Simulation summary

A15 V₃Co by DFT (PBEsol) -> Poisson's ratio ν_H in the Hill approximation 0.281, isotropic aggregate V_P 7.318 km/s, transverse elastic wave velocity in the polycrystal 4.036 km/s, elastic-constant Debye temperature T_D 583.4 K
antifluorite sodium sulfide by DFT (PBEsol) -> Poisson's ratio ν_H in the Hill approximation 0.242, isotropic aggregate V_P 5.354 km/s, transverse elastic wave velocity in the polycrystal 3.122 km/s, elastic-constant Debye temperature T_D 362.6 K